First-principles data

r²SCAN gives CoPt2 in P-3m1 a shear elastic modulus of 92 GPa and a Young's modulus E of 244 GPa.

r²SCAN predicts that Rb3Pd9Ge4Si2 in Imma has a shear elastic modulus of 36 GPa and a Young's modulus E of 96 GPa.